| crystal | space group | case | theory | remark | result | expt. |
|---|---|---|---|---|---|---|
| beta-Ge3N4 | P63/m | -2.25% uniaxial strain along [1-100] | PBEsol | - | atomic volume 12.2 Å^3/atom | - |
| Ba2RuSnO6 | Fm-3m | - | r2SCAN | - | net magnetic moment μ 0.21 μB per atom | - |
| MgSn3Zn2O6 | P3m1 | - | HSE06 | - | calculated E_g (direct) 1.632 eV | - |
| WSTe | R3m | (0001) biaxial strain, ε = -0.5% | HSE06@PBE | - | calculated band gap 0.89 eV | - |
| Pd₃Pt₂NiSi₃ | Pm | - | PBEsol | - | lattice parameter a 6.292 Å; b-axis length 3.511 Å; c lattice constant 6.344 Å; density ρ 11.60 g cm⁻³; nearest-neighbor distance averaged over all atoms 2.386 Å; β (conventional cell) 119.5 ° | - |
| WSeTe | Cm | (001) biaxial strain, ε = +0.8% | rVV10 | - | largest Te–ligand distance in the first coordination shell 2.767 Å; ε_zz (z normal to the (001) plane) -0.318 % | - |
| CoSb₃ skutterudite | - | - | HSE06 | - | calculated band gap 0.74 eV | band gap 0.23 eV (skutterudite) |
| Nb3WO8 | Cmmm | - | rSCAN | - | calculated band gap 0.00 eV | - |
| W2MoS4Se2 | Cm | - | PBE+D3(BJ) | - | atomic volume 18.3 Å^3/atom | - |
| LaYFe₂O₆ | Pmc2₁ | - | r2SCAN | - | largest on-site spin moment 4.000 μB | - |
| ordered Ga₀.₅Al₀.₅N | P3m1 | - | PBE | - | electron effective mass m* 0.23 m0 | - |
| ordered Ga₀.₅Al₀.₅Sb | Cm | uniaxial [001] strain of +0.8% | LDA | - | lattice parameter a 15.95 Å; b-axis length 4.294 Å; c lattice constant 10.34 Å; density ρ 4.978 g cm⁻³; nearest-neighbor distance averaged over all atoms 2.633 Å; min. Ga–1NN distance 2.619 Å | - |
| ordered Hg₀.₅Zn₀.₅S₀.₅Se₀.₅ | R3m | - | Stillinger-Weber (force field) | - | atomic volume 23.8 Å^3/atom | - |
| AlYO3 | P3m1 | - | SevenNet-0 (machine-learned potential) | - | ΔH_f -3.02 eV atom⁻¹ | AlYO3 (perovskite, Pnma): formation enthalpy -1813.4 kJ/mol, or -3.7589 eV/atom (298 K) |
| FeSb₂ | I4/mcm | - | rVV10 | not the ground state | calculated band gap 0.00 eV | FeSb2 (Pnnm): band gap 0.05 eV |
| TiHf₂VSi₄ | Pmmm | - | PBE | - | atomic volume 15.9 Å^3/atom | - |